Calculated properties

## amorphous Nb2O5, reaction Nb-O + H2S → Nb-SH + H-O of one molecule with one Nb-O bond, at one 1.86 Å bond picked as typical, with the attacked Nb bonded to 6 O, and the leaving O to 2 Nb at an angle of 145° to the bond, before the molecule comes
r2SCAN+rVV10 results
remark: a learned potential made the glass
Bader charge of the attacked Nb: 2.87 e
Bader charge of the leaving O: -1.12 e